Computed values

compound; space group; system; method; remark; result
Ga2O3 in the amorphous state; -; Ga atom (bonded to 4 O at 1.82 to 1.89 Å), melt-quench model no. 6, without defects; r2SCAN; "such values missed their lab check; a learned potential made the glass"; "⁷¹Ga C_Q 14.6 MHz; electric field gradient asymmetry parameter 0.60"
bilayer of GaSe-type Ga2SSe (Se-Ga-Ga-S from the bottom) on HfS2 sliding from AbC AbbA to AbC BccB stacking; -; atomic planes listed from the bottom, A/B/C for anions, layers strained to share one in-plane unit cell; optB86b-vdW; "not checked against measurements; sensitive to the choice of valence shells"; "interlayer binding energy (in AbC AbbA stacking) 20.63 meV/Å²; sliding barrier per unit cell out of AbC AbbA stacking 19.31 meV per unit cell; ΔE/A for sliding out of AbC AbbA stacking 1.676 meV Å⁻²; interlayer sliding barrier for sliding away from AbC BccB stacking 7.09 meV per unit cell; peak interlayer shear stress (out of AbC AbbA stacking) 357 MPa"
In-Ga-Zn oxide (amorphous, 1:1:2 metal atomic ratio); -; "O atom (neighbours Ga at 1.83 Å (which has 4 O), Ga at 1.85 Å (4 O), Zn at 2.14 Å (4 O); 3.19 Å from the defect) at an O vacancy (charge 0; the missing O was bonded to 1 In and 2 Zn; nearest metals Zn at 1.9 Å, Zn at 2.0 Å, Ga at 2.7 Å, In at 2.7 Å and Zn at 3.5 Å)"; HSE06 ΔSCF on r2SCAN geometries; "not checked against measurements; a learned potential made the glass"; O 1s BE shift vs. mean O BE of the defect-free film 0.37 eV
Mo3Al; Pm-3n; P trapped at a vacancy of Al, P next to 12 Mo, including the vacancy's formation, P taken from P2 gas, removed Al referred to the pure element; r2SCAN+rVV10 on rescaled r2SCAN geometries; not checked against measurements; "solution energy E_sol excluding zero-point energy -1.02 eV; E_sol incl. r2SCAN ZPE -1.00 eV"
Co at the coincidence interface of Ir(111) with N-terminated WC-type TaN(0001); -; one solute atom per 1.02 nm², matched at 16:13 surface cells, rotated by 13.9°, TaN strained by 2.7% and 2.7%; r2SCAN; "this method missed its lab check; an idealized interface, with no sites tried inside the TaN; the fracture surfaces are metastable"; "free-surface minus interface segregation energy per solute atom (Rice-Wang, negative = embrittling), with the solute on the Ir fracture surface -0.98 eV; change in ideal work of separation per area, solute remaining on the Ir surface -0.15 J m-2"
O dangling bond (backed by one Si) with added H near the interface of amorphous SiO2 on monolayer MoS2; -; z = 0.5 Å into amorphous SiO2, with z = 0 at interface 1; r2SCAN+rVV10; "one site in one model; includes a wider rearrangement of the stack; a lower structure may be missing; the same calculation in HSE06 missed its lab check"; binding energy (positive if bound) relative to interstitial H 5.1 Å into the amorphous SiO2 (Fermi level at the VBM of monolayer MoS2) 1.83 eV
adsorbed Ni(PF3) on Al-terminated NiAl(100); -; -; RPBE//rev-vdW-DF2; the same calculation in rev-vdW-DF2 missed its lab check; formation energy referenced to solid Ni and gas-phase HF, PH3 and H2 -2.71 eV
regular Si–O bond in the interfacial region of SiO2 on Si(001); -; 0.7 Å into the amorphous SiO2 from interface 1, total charge 0, reaction: Si-O + NH3 → Si-NH2 + H-O; r2SCAN+rVV10; "one path at one site in one model; the bonds that change differ from those named; not checked against measurements"; "formation energy of the initial state from the neutral site and gas-phase NH3 -0.66 eV; EFS relative to neutral site + NH3(g) 0.98 eV"
a-InGaO (In:Ga = 1:5); -; "O atom (bonded to 3 Ga; 3.05 Å from the defect) at an O vacancy holding one H (charge -1; as H on metal; the missing O was bonded to 1 In and 2 Ga; nearest metals Ga at 1.7 Å, In at 1.8 Å, Ga at 2.2 Å, Ga at 3.2 Å and Ga at 3.3 Å)"; r2SCAN; "such values missed their lab check; a learned potential made the glass; metals trap two of the electrons, and in HSE06 such forms are almost never as stable as charge +1"; "nuclear quadrupole coupling constant C_Q of ¹⁷O 6.66 MHz; electric field gradient asymmetry parameter 0.18"
O vacancy plus F close to the interface between amorphous Al2O3 and β-phase Ga2O3(-201); -; distance into β-Ga2O3 from interface 1: 3.3 Å; r2SCAN; "one site in one model; not checked against measurements"; "Eb(F) at constant q = +1 (vs. free F atom, Eb > 0 means bound) 6.53 eV; binding energy (positive if bound) relative to a free F atom (Fermi level at the VBM of β-Ga2O3) 4.25 eV; binding energy (positive if bound) relative to a free F atom (Fermi level at mid-gap of β-Ga2O3) 5.76 eV; binding energy (positive if bound) relative to a free F atom (Fermi level at the CBM of β-Ga2O3) 5.49 eV"
monoclinic ZrO2; -; complex of Al on the Zr site and La on the Zr site, charge -1, spin 1/2, about C1 symmetry, nucleus: Al with 6 O at 1.86 to 2.16 Å, part of the defect, 1.88 Å from the atom with the most spin; r2SCAN on HSE06 geometries; this charge is never the stable one; "²⁷Al nuclear quadrupole coupling constant (NQCC) -3.80 MHz; atomic spin population (Voronoi partitioning) -0.004 electrons"
a-GaZnO (Ga:Zn = 2:1); -; O atom (bonded to 2 Ga and 1 Zn at 1.82 to 2.03 Å) (the higher in coupling of 2 such), melt-quench model no. 3, without defects; r2SCAN; "such values missed their lab check; a learned potential made the glass"; "nuclear quadrupole coupling constant C_Q of ¹⁷O 5.72 MHz; electric field gradient asymmetry parameter 0.02"
Ga-doped wurtzite ZnO with Ga on 12.5% of cation sites and charge-compensating vacancies on 6.25% of cation sites; -; cell relaxed to zero stress, single Zn39Ga6O48 SQS, all units switched together via the layered hexagonal phase; HSE06 on r2SCAN+rVV10 geometries; -; theoretical band gap (at the transition state) 2.81 eV
AlAs (F-43m) with a substitutional sulfur concentration of 1.4×10²¹ cm⁻³ (6.25% of the arsenic sublattice); -; periodic dopants in the neutral charge state, lattice vectors of the r2SCAN-relaxed undoped host, spin-orbit effects omitted; HSE06 on r2SCAN geometries; this method missed its lab check; "theoretical ΔEg (undoped host, same electron density, jellium background) -0.069 eV; electron optical effective mass (undoped host, same electron concentration, jellium background) 0.417 m_e; unscreened plasma energy ħω_p of the undoped host at the same electron density in jellium 2.13 eV"
MgZnO2 (Pmc2₁) with 3.12% Nb on the Mg site, 6.6×10²⁰ Nb atoms/cm³; -; periodically doped ordered alloy, neutral impurities, r2SCAN cell parameters from before doping, excluding SOC; r2SCAN; not checked against measurements; Fermi level relative to the conduction band minimum 0.745 eV
oxidative addition reaction RhCl(CO)2 + HBr → RhHBrCl(CO)2 in the gas phase; -; -; transition-state theory with Eckart tunneling on PBE0-D3(BJ)//ωB97X-D3(BJ); "the same calculation in ωB97M-V missed its lab check on rates; overstated, as the saddle lies below the reactants; may be far slower at low pressure"; "log10 k_HPL at 100 °C (k in cm³/molecule/s) -9.6; log10 k_HPL at 200 °C (k in cm³/molecule/s) -9.8; log10 k_HPL at 300 °C (k in cm³/molecule/s) -10.2; log10 k_HPL at 400 °C (k in cm³/molecule/s) -10.6"
niobium nitride (Nb2N); P-31m; Be diffusion via vacancies, replacing niobium, with a niobium-site vacancy as its partner; RPBE on r2SCAN geometries; "not checked against measurements; activation energies built on it missed their lab check"; "activation energy for migration within the (001) plane 2.46 eV; upper bound on the migration barrier for three-dimensional diffusion 2.97 eV; highest saddle-point energy for solute jumps, relative to the most stable solute–vacancy pair 2.46 eV"
AlAs (F-43m) with Zn on 3.12% of the Al sites (6.8×10²⁰ cm⁻³); -; periodic array of neutral dopants, at the undoped r2SCAN lattice, no spin-orbit coupling; TASK on r2SCAN geometries; the same calculation in HSE06 missed its lab check; "optical effective mass of the valence-band holes 0.561 m_e; unscreened plasma energy ħω_p 1.30 eV"
ferroelectric Pca2_1 Hf0.5Zr0.5O2(001) film sandwiched between W(110) electrodes under short-circuit conditions; -; single-domain ordered-alloy slab with 8 cation planes, bcc tungsten strained to fit it, atomically abrupt interfaces, polarization measured from the cubic fluorite structure; PBEsol on r2SCAN+rVV10 geometries; not checked against measurements; out-of-plane internal field E_int in the film (positive if parallel to the polarization) 2.5 MV/cm
bixbyite Sc2O3; -; complex of Zr on the Sc site and Zr on the Sc site, energetically preferred configuration in each charge state; r2SCAN; "the pair may not be bound; not checked against measurements"; "trap level Et − Ev (2+/0) 3.94 eV; pressure coefficient of ε(+2/0) − EV 5 meV/GPa; linear pressure coefficient of E_CBM − ε(+2/0) 3 meV/GPa"
single niobium adatom at an A-type step, with its square microfacet, on Ag(111); -; -; transition-state theory on RPBE with r2SCAN+rVV10's prefactor; "the same calculation in r2SCAN+rVV10 missed its lab check on barriers; the adatom is metastable, as it's lower once it enters or rearranges the surface; the prefactor is assumed, and may be tenfold off; only a scale, as the barrier is under 3 kT"; "push-out rate per path for descending the step at 25 °C 5.8e+11 s⁻¹; push-out rate per path for descending the step at 100 °C 6.5e+11 s⁻¹; push-out rate per path for descending the step at 250 °C 7.3e+11 s⁻¹; push-out rate per path for descending the step at 400 °C 7.9e+11 s⁻¹"
In-Ga-Zn oxide (amorphous, 3:2:1 metal atomic ratio); -; "O atom (bonded to 2 In, 1 Ga and 1 Zn; 2.77 Å from the defect) at an O vacancy (charge 0; the missing O was bonded to 2 In, 1 Ga and 1 Zn; nearest metals Ga at 1.5 Å, In at 2.1 Å, In at 2.6 Å, Zn at 2.9 Å and Zn at 3.0 Å)"; r2SCAN; "such values missed their lab check; a learned potential made the glass"; "nuclear quadrupole coupling constant C_Q of ¹⁷O -3.90 MHz; electric field gradient asymmetry parameter 0.39"
gas-phase reaction WF6 + CH3SH → W(CH3S)F5 + HF; -; -; CCSD(T)//ωB97X-D3(BJ); the same calculation in ωB97M-V missed its lab check on transition metals' reaction enthalpies; H(products) − H(reactants) at 298 K 55.6 kJ mol⁻¹
α-Al2O3; -; Pb on the Al site, charge 0, spin 1/2, about C3 symmetry, nucleus: Pb with 6 O at 2.10 to 2.33 Å, part of the defect and with the most spin; r2SCAN on HSE06 geometries; -; atomic spin population (Voronoi partitioning) 0.326 electrons
reaction [Rh(H2O)6]³⁺ + C2O4²⁻ ⇌ [Rh(C2O4)(H2O)4]⁺ + 2 H2O in aqueous solution; -; ligand, in any protonation state: oxalate; ωB97M-V/SMD//B3LYP-D4 with 12 explicit outer waters plus a DLPNO-CCSD(T) correction found without them; "the same calculation in ωB97M-V/SMD missed its lab check; the method's mean absolute error on like measurements is 2.3 log units"; decadic logarithm of the complexation constant at 25 °C 20.2
α-cristobalite SiO2(101) with 4.9 single silanols per nm²; -; "band of the antisymmetric C-H stretch of CH3 bonded to N (the higher in wavenumber of 2 such; 5 modes per cell) at the reacting site after the step O-SiMe3* + Sn(NMe2)4 → O-Sn(NMe2)3* + SiMe3(NMe2) (earlier: SiMe3(NMe2) binds at O-H and loses NMe2 as HNMe2), 1.6 nm² cell"; PBEsol; "not checked against measurements; the product may have lower forms; rough, from few k-points"; IR intensity per cell summed over both in-plane directions 34 km/mol
Fd-3m silicon host with oxygen impurities at 3.12% occupancy of the Si site (1.5×10²¹ cm⁻³); -; periodic doping, neutral dopants in a C2v configuration, cell held at the pristine r2SCAN size and shape, no spin-orbit interaction; TASK on r2SCAN geometries; "not checked against measurements; the host is distorted throughout the cell"; "doping-induced shift of the lowest VBM-derived level -0.356 eV; spectral weight in the lowest-energy level arising from valence band edge splitting 42 %; ΔE on doping of the 2nd-lowest split VBM level 0.136 eV; weight of the second-lowest split VBM level in the spectral function 28 %; shift on doping of the third-lowest level of the split valence band edge 1.132 eV; weight of the third-lowest level split from the VBM 13 %"
a-InGaO (In:Ga = 3:1); -; "metal with a share of the trapped electrons at an O vacancy holding one H (charge -1; with two electrons trapped on metals)"; LAK on r2SCAN geometries; "such values missed their lab check, which had only other elements; a learned potential made the glass; most sites may ionize in a larger cell; some sites aren't minima in HSE06; some sites include a lasting rearrangement of the glass; most sites are probably less stable than at charge +1"; "mean magnitude of the ¹¹⁵In quadrupolar coupling constant C_Q over 25 sites where that atom is In 258 MHz; smallest absolute ¹¹⁵In quadrupole coupling constant C_Q among 25 sites where the atom is In 77 MHz; magnitude of the ¹¹⁵In NQCC C_Q, highest of 25 In-occupied sites 495 MHz; standard deviation (1σ) of the magnitude of the ¹¹⁵In quadrupolar coupling constant C_Q over 25 In sites 102 MHz; average absolute ¹¹⁵In quadrupole coupling constant C_Q for the 3 sites where In is bonded to 3 O 345 MHz; average absolute ¹¹⁵In quadrupole coupling constant C_Q for the 14 sites where In is bonded to 4 O 263 MHz"
HfZrO4; Pc; F on O's site next to Y on Hf's site, polar orthorhombic phase, Hf and Zr in alternate (001) planes, charge -2, on the O site with 2 Zr at 2.04 to 2.16 Å and 1 Hf at 2.13 Å, atom: Zr with 6 O at 2.09 to 2.53 Å and 1 F at 2.18 Å, 2.2 Å from the defect; HSE06 ΔSCF on r2SCAN geometries; such values missed their lab check, which had only other elements; change in zirconium 3d binding energy from its perfect-crystal value -2.28 eV
InGaZnO4 (amorphous, low density, 5.24 g/cm³); -; O atom (neighbours Ga at 1.83 Å (which has 4 O), In at 2.15 Å (5 O), In at 2.18 Å (5 O)), quenched, defect-free, sample ID 5, 1 eV broadening applied, energy calibrant: measured ZnO peak; r2SCAN with a full core hole; "not checked against measurements; a learned potential made the glass"; "absolute height of the 1st of 2 peaks in the oxygen K-edge absorption spectrum 1.25 Mb; absolute height of the 2nd of 2 peaks in the oxygen K-edge absorption spectrum 0.62 Mb"
gallium arsenide (GaAs); -; interstitial Ta, energetically preferred configuration in each charge state; DD-r2SCAN; -; "trap level Et − Ev (+/0) 1.26 eV; pressure coefficient of ε(+1/0) − EV -9 meV/GPa; linear pressure coefficient of E_CBM − ε(+1/0) 123 meV/GPa"
rhombohedral AlLaO3; -; complex of Mg on the Al site and Si on the Al site, C1-symmetric defect with net charge 0; PBEsol at r2SCAN's lattice; -; mean separation of the defect's silicon atom from 2 neighbouring oxygen atoms 1.781 Å